Calculated properties

crystal, symmetry, system, theory, remark, surface energy [J/m2]
Nb3Mo13 (12-32), R-3m, -, r2SCAN, -, 3.08
LaAg10Al2, Fmmm, (133) surface, r2SCAN, -, 1.06
CaY3In4, R-3m, (11-20) surface, r2SCAN+rVV10, -, 0.99
Sr3Lu4O9 (10-17), R3, -, r2SCAN, -, 1.24
SrCdGa4O8 (011), Imm2, -, r2SCAN, -, 1.14
Pd2InTe, P21/c, (100) surface, r2SCAN, -, 0.40
ErCu2In, Fm-3m, (211) surface, r2SCAN, -, 1.42
Rb5Sb2As2 (001), C2/m, -, r2SCAN, perhaps lowered by a distortion, 0.20
Fe8Si (100), I4/mmm, -, r2SCAN, -, 2.33
NbVGeC, P63mc, (10-10) surface, r2SCAN, -, 1.88
V5Ge3 (112), I4/mcm, -, r2SCAN, -, 1.89
MnCo2Ga3 (102), P4/mmm, -, r2SCAN, -, 1.58
melilite-type Y2Be2GeO7 (211), -, -, r2SCAN, may be polar, 1.53
Ho5SiSe5 (010), C2/m, -, r2SCAN, -, 0.61
CdBeTe2 (110), I-42d, -, r2SCAN, -, 0.33
Sc2O, Fd-3m, (311) surface, r2SCAN, -, 1.45
GeSiO4 (100), I-4, -, r2SCAN, -, 1.20
Th3Cd2C, Cmmm, (010) surface, r2SCAN, -, 0.92
HgCd2Te3 (010), Cc, -, r2SCAN, -, 0.21
Rb5AsS4Br2 (131), Amm2, -, r2SCAN+rVV10, perhaps lowered by a distortion, 0.29
Cu3SeBr2 (141), Imm2, -, r2SCAN, -, 0.20
Ni7PdSn8 (010), P-1, spin-paired calculation, r2SCAN, -, 1.13
K3AuS2, R-3c, (01-12) surface, r2SCAN, -, 0.33
CaPd2O4 (112), I41/a, -, r2SCAN, -, 1.33